Computed values

DFT (LDA) predicts that AgCuAuSn (space group Pmmm, #47) has a density of states within about 0.2 eV of the Fermi level of 0.307 states/eV per atom.
HSE12s gives Sc3As2Se (space group P-3m1, #164) (keeping the Sc3As2S lattice) a density of states within about 0.2 eV of the Fermi level of 0.227 states/eV per atom.
DFT-PBEsol predicts that Na3PuO4 (space group Fmmm) has a lowest optical phonon at the zone centre (negative if imaginary) of 34.88 cm⁻¹.
PET-OMat-S (machine-learned potential) gives Y4LuP5 (space group I4/m) a volume of 22.5 Å³ per atom.